Computed values

formula; space group; case; theory; remark; surface energy σ [J/m²]; experiment
hafnium oxide HfO₂; Pca2₁, orthorhombic; (100) face, 10.5 Å thick; PET-MAD-S 1.6 (machine-learned potential); -; 1.52; -
NbSi3C4; R3m; (11-20) surface, 7.8 Å film; DFT-PBEsol; -; 2.37; -
Si2N2O; Cmc21; (010) surface, 8.3 Å film; DFT-PBE; -; 2.01; -
wurtzite ZnTe; -; (112̄0) face, 4.4 Å thick; WC; doubtful: it includes the strain energy of another functional's geometry; 0.25; ZnTe (F-43m): surface energy 0.56 J/m² ((110) face, fracture energy, fracture experiments)
Ag-Ni-Sn compound Ag₂NiSn; P4/nmm, tetragonal; (100) face, 8.4 Å thick; DFT (LDA); doubtful: it includes the strain energy of another functional's geometry; 1.24; -
Zr3Ga2; P4/mbm; (100) surface, 10.9 Å film; DFT-PBEsol; -; 2.20; -
strontium palladium arsenide SrPd₂As₂; I4/mmm, tetragonal; (100) face, 8.9 Å thick; PBE+rVV10L; doubtful: it includes the strain energy of another functional's geometry; 0.93; -
Ti-Mo compound TiMo₄; Fmmm, orthorhombic; (010) face, 4.5 Å thick; PET-OMAD-S (machine-learned potential); -; 2.64; -
TaVO5; P21/m; (010) surface, 3.7 Å film; PET-MAD-S 1.6 (machine-learned potential); -; 0.56; -
Pt2Mo-type VNi2; Immm; (001) surface, 11.3 Å film; MEAM (force field); -; 2.44; -
D022 TaPd3; I4/mmm; (100) surface, 3.9 Å film; DFT-PBE; -; 1.95; -
lithium chromium fluoride Li₂CrF₆; P4₂/mnm, tetragonal; (100) face, 4.6 Å thick; PET-OMat-S (machine-learned potential); -; 0.76; -
rubidium oxide RbO; Immm, orthorhombic; (100) face, 4.2 Å thick; TPSS; doubtful: it includes the strain energy of another functional's geometry; 0.30; -
titanium vanadium silicide TiVSi₄; Amm2, orthorhombic; (010) face, 3.5 Å thick; BLYP; doubtful: it includes the strain energy of another functional's geometry; 1.43; -
NbTaAsP; Imm2, orthorhombic; (010) face, 10.2 Å thick; DFT (r2SCAN); -; 2.65; -
Hf₅C₂N₃; R3̄m, rhombohedral; (100) face, 8.3 Å thick; DFT-PBE; -; 3.46; -